## MoTe2, sheet, +1.6% uniaxial strain in its plane, at right angles to a shortest lattice vector
PBEsol results
valence band maximum below the vacuum level: 4.96 eV

## GeSe4Sn, 2D form
PBE results
valence band maximum below the vacuum level: 5.88 eV

## MgO8Sn6Zn, 2D form
PBEsol results
remark: doubtful
valence band maximum below the vacuum level: 4.90 eV

## ZrSSe, sheet
LDA results
valence band maximum below the vacuum level: 5.98 eV

## Cl2HfP2Zr, 2D form
HSE06 results
remark: doubtful
valence band maximum below the vacuum level: 7.23 eV

## Sb2Te3, sheet
PBEsol results
valence band maximum below the vacuum level: 4.95 eV

## BiGeSbSe4, 2D form, -1.2% biaxial strain in its plane
HSE06 results
remark: doubtful
valence band maximum below the vacuum level: 5.65 eV

## S2Zr, 2D form, on the lattice of ZrSe2
HSE06 results
valence band maximum below the vacuum level: 7.14 eV

## Pt3S3SeTe2, 2D form, -1% biaxial strain in its plane
LDA results
remark: doubtful
valence band maximum below the vacuum level: 5.24 eV

## BiCl3, 2D form
PBE results
valence band maximum below the vacuum level: 7.92 eV

## S6Sn2Ti, 2D form, +1.5% biaxial strain in its plane
PBEsol results
valence band maximum below the vacuum level: 6.48 eV

## OSn, 2D form, on the lattice of PbO
HSE06@PBE results
valence band maximum below the vacuum level: 6.02 eV

## Cu2S4W, 2D form, +2% biaxial strain in its plane
rev-vdW-DF2 results
valence band maximum below the vacuum level: 5.85 eV

## GeSb2SeTe3, sheet
LDA results
remark: doubtful
valence band maximum below the vacuum level: 5.74 eV

## WTe2, sheet, +3% biaxial strain in its plane
PBEsol results
valence band maximum below the vacuum level: 4.89 eV

## GeO2Pb, 2D form
WC results
valence band maximum below the vacuum level: 4.58 eV

## Mo3S5Te, 2D form
PBE results
remark: doubtful
valence band maximum below the vacuum level: 5.26 eV

## MoSeTe, 2D form
LDA results
valence band maximum below the vacuum level: 5.26 eV

## Cl2Mg, 2D form
r2SCAN results
valence band maximum below the vacuum level: 8.64 eV

## Se2W, 2D form
MS2 results
valence band maximum below the vacuum level: 5.23 eV

## GeS, 2D form
LAK results
valence band maximum below the vacuum level: 4.66 eV

## MoS4W, 2D form, +2% uniaxial strain along a shortest lattice vector, other dimensions held
HSE06@PBE results
valence band maximum below the vacuum level: 6.04 eV

## GeHf2O6Sn, 2D form, +1.5% biaxial strain in its plane
SCAN results
remark: doubtful
valence band maximum below the vacuum level: 6.17 eV

## Pt3S2Se4, 2D form
PBE results
valence band maximum below the vacuum level: 5.88 eV

## Sn2PtS2Se4, sheet, +3.2% biaxial strain in its plane
PBEsol results
remark: doubtful
valence band maximum below the vacuum level: 5.97 eV

## S5SeTiW2, 2D form
r2SCAN+rVV10 results
remark: doubtful
valence band maximum below the vacuum level: 6.10 eV

## BrNZr, 2D form
revPBE results
valence band maximum below the vacuum level: 6.11 eV

## SSe3Zr2, 2D form, on the lattice of Sn2SSe3
MS2 results
remark: doubtful
valence band maximum below the vacuum level: 6.01 eV

## Y2S3, sheet, on the lattice of Y2Se3
HSE06@PBE results
valence band maximum below the vacuum level: 7.56 eV

## Pt4S7Se, 2D form, +1% biaxial strain in its plane
HSE06@PBE results
remark: doubtful
valence band maximum below the vacuum level: 6.88 eV

## Br6SnZn, 2D form, +4% biaxial strain in its plane
HSE06 results
valence band maximum below the vacuum level: 8.11 eV

## GaInSSe, 2D form
HSE03 results
valence band maximum below the vacuum level: 6.39 eV